First-principles data

P4/nmm Bi2OS2(001)/I4/mmm Ba2SnO4(001) by r2SCAN+rVV10 => work of separation 0.737 J/m², shortest distance across 2.94 Å, interface dipole 1.90 eV
Cmcm Gd3NbO7(100)/F-43m InP(110) by r2SCAN+rVV10 => work of separation 1.19 J/m², shortest distance across 2.08 Å
R-3m Sb2Te2Se(0001) on F-43m InP(111)A, fit 2 by r2SCAN+rVV10 => work of separation 0.405 J/m², shortest distance across 3.20 Å, interface dipole -0.356 eV
F-43m ZnTe(100)/C2/m Ga2O3(100) by r2SCAN+rVV10 => work of separation 0.562 J/m², shortest distance across 2.07 Å, interface dipole 0.620 eV